crystal & method & height h of Mg above the top atoms of the bare surface [angstrom] & Mg displacement from the ideal lattice site [angstrom] & Mg–Ru nearest-neighbour distance [angstrom] & Bader charge on Mg [e] & maximum host-atom displacement Δr$_{max}$ [angstrom] \\
\hline
substitutional magnesium impurity on a host site 0.8 Å below the stepped (10$\bar{1}$5) face of ruthenium & rev-vdW-DF2 & -0.17 & 0.65 & 2.76 & 1.40 & 0.08 \\